DFT results

[PBE+D3] chalcopyrite-type zinc tin antimonide(110), thickness t = 4.4 Å (remark: doubtful: it includes the strain energy of another functional's geometry): surface energy = 0.56 J/m²
[HSEsol] Na4SrCaV8O24 [P422] (remark: doubtful: it includes the strain energy of another functional's geometry): energy of mixing from Na2SrV4O12 and Na2CaV4O12 in the P4/nbm structure = 0.933 meV/atom
[HSE06@PBE] 3R-moly disulfide, nanosheet, 3-layer-thick film (remark: doubtful: the step to a band edge, which was taken from another method's bands, may not hold here): computed smallest direct gap = 2.280 eV
[DFT-r2SCAN] ordered In0.5Ga0.5N(010) [R-3m], thickness t = 6.4 Å: surface energy = 1.51 J/m²
[DFT-PBEsol] RuGe(110) [Pm-3m], thickness t = 6.4 Å: mean distance to the nearest neighbour = 2.544 Å, distance between the film's outermost nuclei = 4.409 Å, shortest distance between two atoms = 2.486 Å
[PW91] Ga3AlAs2Sb2 [R3m], neutral As on the Ga site (next to 3 As and 1 Sb), 32-atom simulation cell: net spin moment of the cell = 0.087 μB, largest spin moment on one atom = 0.008 μB
[SevenNet-0 (machine-learned potential)] rutile-type silicon(IV) oxide(001), thickness t = 5.4 Å: surface energy = 0.68 J/m² [observed: SiO2 (amorphous): mean surface energy = 0.26 J/m² (296 K, total surface energy (enthalpy), heat of solution)]
[DFT-PBE] InAl2P2As(11-20) [P3m1], thickness t = 8.0 Å: ionization potential = 5.45 eV
[HSE06@PBE] ordered Na0.5K0.5Cl(11-20) [R-3m], thickness t = 8.5 Å: computed band gap = 5.65 eV
[DFT-PBEsol] W2MoGe2Si4 [Fmm2], neutral Ge on the Si site (next to 1 Ge, 3 Mo, 4 Si and 2 W), 27-atom simulation cell, with respect to the elemental phases: defect formation energy = 0.61 eV
[DFT-PBEsol] vacancy-ordered double perovskite cesium hexachlorotellurate(IV): energy of formation = -1.39 eV per atom
[PBE+U] WO3 [Pm-3m], neutral W vacancy, 32-atom cell: computed gap between filled and empty levels = 0.000 eV
[PBE+D3(BJ)] BiSbS3 [C2/m], sheet, 2 layers: cleavage energy = 0.34 J/m²
[DFT-PBE] RuVO4 [Cmmm], (100) surface, 9.8 Å film (remark: doubtful: it includes the strain energy of another functional's geometry): surface energy = 0.89 J/m²
[DFT-PBEsol] zinc-blende Si0.5Ge0.5(110), 9.9 Å layer with hydrogen surface passivation: electron affinity = 3.50 eV
[r²SCAN+rVV10] NbV2MoO6 [R3], Ti on the Nb site, substituted fraction x = 1/4 (remark: doubtful): net spin moment of the cell = 11 μB, largest spin moment on one atom = 1.987 μB